Simulation summary

## rhombohedral AuBa2ClO2 (R-3m)
MACE-MPA-0 (machine-learned potential) results
bulk modulus: 38 GPa

## orthorhombic CuInSb2 (Cmmm)
DFT (PBEsol) results
bulk modulus: 54 GPa

## trigonal Al2AsInP2 (P3m1)
DFT (LDA) results
bulk modulus: 77 GPa

## Eu2Co4AsP3 (Amm2)
DFT (r2SCAN) results
remark: doubtful: it relaxed to a cell whose proportions differ from the given one's by over 8%
bulk modulus: 66 GPa